First-principles data

We ran r²SCAN on the (10-10) facet of wurtzite aluminum phosphide (16.7 Å thick) (remark: doubtful: it includes the strain energy of another functional's geometry) and found that its surface formation energy is 0.9 J m⁻². When Ti₂MoWS₈ [Pm, no. 6] is calculated with optB88-vdW (remark: doubtful: it includes the strain energy of another functional's geometry), the E_form is -1.2 eV/atom.